First-principles data

Al1 Ge1 Li1 Se4 (space group No. 82); perturbation theory for the dielectric response (r²SCAN); clamped-ion dielectric constant ε∞ for polaron modeling: 5.81
Ba5Y8Zn4O21 (space group I4/m); DFT-r2SCAN; elastic shear modulus: 61 GPa; tensile modulus: 159 GPa
LiZrPd6 (space group P4/mmm), (201) surface; the study of adsorption in BEEF-vdW (on RPBE's structures); BEEF-vdW ensemble spread of the H* binding energy: 0.11 eV; BEEF-vdW ensemble spread of the S* binding energy: 0.25 eV; BEEF-vdW error estimate for the adsorption energy of hydrogen relative to that of sulfur: 0.17 eV
Ir4 Mg1 Sc3 (space group No. 229); DFT-r2SCAN; elastic shear modulus: 85 GPa; tensile modulus: 219 GPa
Sc5W2C7 (space group C2/m), (30-1) surface; r²SCAN+rVV10; surface formation energy: 1.66 J m⁻²
beryllium diphosphide (BeP₂) (space group No. 15); a fit to the RPA's screening (on r²SCAN's bands); inverse range of the dielectric screening: 1.29 Å⁻¹
V2O3 (space group Ibca), (111) surface; r²SCAN+U (remark: with the H2O split); H₂O adsorption energy at a metal or metalloid cation site: -1.20 eV; adsorption energy difference (CO minus H₂O) at a metal or metalloid cation site: 0.47 eV
Al1 Ga1 O4 Zn1 (space group No. 63); DFT-r2SCAN; formation enthalpy: -2.31 eV per atom